| Formula | Space group | System | Theory | Theoretical widest band gap in the vicinity of the Fermi level [eV] | Theoretical energy separation between the highest filled and lowest empty states [eV] |
|---|---|---|---|---|---|
| orthorhombic yttrium silver selenide YAgSe2 | P2_12_12_1 | Ca_Y, 1 out of 8 | DFT-PBEsol | 1.046 | 0.000 |